PBEsol ΔSCF on r2SCAN+rVV10 geometries gives a surface Ru atom (bonded to 6 Al and 4 Ru, and to N of the adsorbate; 0.2 Å above the adsorbate-free surface's top heavy atom) beside reacted Co(CO)3(NO) (split into C2CoNO3 (on Al and Ru) and CO (on Ru)) on clean (110) surface of RuAl (coverage 1.00 × 10¹⁴ cm⁻²) (remark: its lab check passed, but had no case like this; other products may be lower) a XPS chemical shift of Ru 3d5/2 from the substrate component of 0.62 eV.